First-principles data

## Gd3CoAlS7 (space group P63)
r2SCAN results
B/G ratio: 1.81
longitudinal sound velocity: 4.66 km/s
v_t: 2.63 km/s
mean acoustic wave velocity: 2.93 km/s
characteristic Debye temperature Θ: 317 K
glass limit of κ_lat: 0.73 W/mK

## orthorhombic La5IrGa2 (space group Pbam)
r2SCAN results
remark: metallic, and in good metals electrons carry most of the heat
B/G ratio: 2.71
longitudinal sound velocity: 3.15 km/s
v_t: 1.56 km/s
mean acoustic wave velocity: 1.76 km/s
characteristic Debye temperature Θ: 169 K
glass limit of κ_lat: 0.36 W/mK

## triclinic Ba2MoO5 (space group P1)
r2SCAN results
B/G ratio: 2.20
longitudinal sound velocity: 3.78 km/s
v_t: 2.01 km/s
mean acoustic wave velocity: 2.25 km/s
characteristic Debye temperature Θ: 249 K
glass limit of κ_lat: 0.60 W/mK

## monoclinic BaCaCuO3 (space group C2/m)
r2SCAN results
B/G ratio: 1.98
longitudinal sound velocity: 5.64 km/s
v_t: 3.10 km/s
mean acoustic wave velocity: 3.46 km/s
characteristic Debye temperature Θ: 421 K
glass limit of κ_lat: 1.1 W/mK

## orthorhombic Sc4PdGe3 (space group Pmm2)
r2SCAN results
remark: metallic, and in good metals electrons carry most of the heat
B/G ratio: 2.09
longitudinal sound velocity: 5.45 km/s
v_t: 2.95 km/s
mean acoustic wave velocity: 3.29 km/s
characteristic Debye temperature Θ: 366 K
glass limit of κ_lat: 0.88 W/mK

## monoclinic La2Pd2Al3 (space group C2/m)
r2SCAN results
remark: metallic, and in good metals electrons carry most of the heat
B/G ratio: 2.39
longitudinal sound velocity: 4.55 km/s
v_t: 2.36 km/s
mean acoustic wave velocity: 2.64 km/s
characteristic Debye temperature Θ: 282 K
glass limit of κ_lat: 0.66 W/mK

## Sb2S (space group P-3m1)
r2SCAN+rVV10 results
remark: metallic, and in good metals electrons carry most of the heat
B/G ratio: 1.69
longitudinal sound velocity: 3.41 km/s
v_t: 1.96 km/s
mean acoustic wave velocity: 2.18 km/s
characteristic Debye temperature Θ: 215 K
glass limit of κ_lat: 0.45 W/mK

## monoclinic Cu5Ge (space group C2/m)
r2SCAN results
remark: metallic, and in good metals electrons carry most of the heat
B/G ratio: 3.37
longitudinal sound velocity: 4.85 km/s
v_t: 2.24 km/s
mean acoustic wave velocity: 2.52 km/s
characteristic Debye temperature Θ: 327 K
glass limit of κ_lat: 0.99 W/mK

## SrNbVO6 (space group P3)
r2SCAN results
B/G ratio: 2.21
longitudinal sound velocity: 5.87 km/s
v_t: 3.12 km/s
mean acoustic wave velocity: 3.49 km/s
characteristic Debye temperature Θ: 434 K
glass limit of κ_lat: 1.2 W/mK

## rhombohedral LiGdSe2 (space group R-3m)
r2SCAN results
B/G ratio: 1.71
longitudinal sound velocity: 3.68 km/s
v_t: 2.11 km/s
mean acoustic wave velocity: 2.34 km/s
characteristic Debye temperature Θ: 243 K
glass limit of κ_lat: 0.53 W/mK

## Mg6CdZnO8 (space group P4/mmm)
r2SCAN results
B/G ratio: 1.57
longitudinal sound velocity: 8.07 km/s
v_t: 4.74 km/s
mean acoustic wave velocity: 5.26 km/s
characteristic Debye temperature Θ: 726 K
glass limit of κ_lat: 2.1 W/mK

## hexagonal MgCu3Zn2 (space group P63/mmc)
r2SCAN results
remark: metallic, and in good metals electrons carry most of the heat
B/G ratio: 2.18
longitudinal sound velocity: 4.81 km/s
v_t: 2.57 km/s
mean acoustic wave velocity: 2.87 km/s
characteristic Debye temperature Θ: 358 K
glass limit of κ_lat: 0.97 W/mK

## tetragonal Ba2Ag3Zn4Ga (space group P-4m2)
r2SCAN results
remark: metallic, and in good metals electrons carry most of the heat
B/G ratio: 4.87
longitudinal sound velocity: 3.10 km/s
v_t: 1.25 km/s
mean acoustic wave velocity: 1.41 km/s
characteristic Debye temperature Θ: 148 K
glass limit of κ_lat: 0.38 W/mK

## orthorhombic NbON (space group Fdd2)
r2SCAN results
B/G ratio: 2.14
longitudinal sound velocity: 7.90 km/s
v_t: 4.24 km/s
mean acoustic wave velocity: 4.74 km/s
characteristic Debye temperature Θ: 638 K
glass limit of κ_lat: 1.9 W/mK

## Ti2TeSe3 (space group C2/m)
r2SCAN+rVV10 results
remark: metallic, and in good metals electrons carry most of the heat
B/G ratio: 1.48
longitudinal sound velocity: 3.39 km/s
v_t: 2.02 km/s
mean acoustic wave velocity: 2.24 km/s
characteristic Debye temperature Θ: 232 K
glass limit of κ_lat: 0.50 W/mK

## orthorhombic GaTaO4 (space group Pna21)
r2SCAN results
B/G ratio: 2.48
longitudinal sound velocity: 6.35 km/s
v_t: 3.25 km/s
mean acoustic wave velocity: 3.64 km/s
characteristic Debye temperature Θ: 493 K
glass limit of κ_lat: 1.5 W/mK